{"formula": "orthorhombic Au₅K₇O₂", "sg": "Immm, orthorhombic", "xc": "DFT (r2SCAN)", "field gradient Vzz (O) [×10²¹ V/m²]": 10.9, "field gradient's asymmetry (O)": 0.03, "quadrupole coupling size (O) [MHz]": 6.74, "highest NQR line (O) [MHz]": 2.02}
{"formula": "MnPd8Zn2", "sg": "Immm", "xc": "DFT (r2SCAN)", "mean Bader charge (Mn) [e]": 0.96, "mean Bader charge (Pd) [e]": -0.25, "mean Bader charge (Zn) [e]": 0.52}